Simulation summary

Co3Pd3GeSi2 [P-6] was studied in MACE-MPA-0 (machine-learned potential), where its polycrystalline shear modulus in the Voigt-Reuss-Hill approximation equals 69.45 GPa, its E_VRH equals 184.1 GPa, its C11 equals 253.3 GPa, its C12 equals 122.7 GPa, its C13 equals 146.7 GPa and its C33 equals 241.8 GPa. B1 BaTe was studied in GW (G₀W₀@PBEsol), where its calculated E_g (direct) equals 3.042 eV. Within GW (G₀W₀@PBE), TiGeO4 [Cmmm] is found to have a calculated E_g (direct) of 2.671 eV. Al3NSb2 [P3m1] (on the lattice of Al3NAs2) was studied in revPBE, where its density of states within about 0.2 eV of the Fermi energy equals 0.302 states/eV per atom. Within MS2, CsCl-type TlBr [Pm-3m] is found to have a calculated energy band gap of 1.93 eV. When TlBr (Pm-3m) is measured, the band gap is 2.68 eV (CsCl type, indirect). Within PBE, Zn3K2N2Te [P6/mmm] is found to have a calculated E_g (direct) of 0.960 eV. Within r²SCAN, Ru6ZrSi6 [P6/mmm] is found to have a volumetric mass density of 7.673 g/cm^3, an average nearest-neighbor distance of 2.438 Å, an a of 5.349 Å, a c-axis length of 7.566 Å and a mean distance d_avg of the 10 nearest atoms from the Ru site of 2.600 Å. Within PBEsol, Al4Mo [Immm] (same cell size and shape as MoGa4) (remark: doubtful) is found to have a density of states within about 0.2 eV of the Fermi energy of 0.129 states/eV per atom. ZnCdGaSc3O8 [R3m] (on the lattice of ZnCdGaAl3O8) was studied in r²SCAN, where its directional harmonic mean hole mass ⟨1/m_h*⟩⁻¹ equals 1.015 m0. Hf5CN4 [R-3m] ((0001) in-plane biaxial strain of -1.2%) was studied in PBEsol, where its a equals 3.162 Å, its c-axis length equals 39.47 Å, its volumetric mass density equals 14.00 g/cm^3, its average nearest-neighbor distance equals 2.241 Å, its d_min(C–first shell) equals 2.245 Å and its d_max from C to its first coordination shell equals 2.245 Å. Within r²SCAN, RhRu3 [Pm-3m] ((110) in-plane biaxial strain of +3%) is found to have a V/N of 14.2 Å3/atom. Al2PSb [R3m] was studied in PET-OMat-S (machine-learned potential), where its V/N equals 25.3 Å3/atom.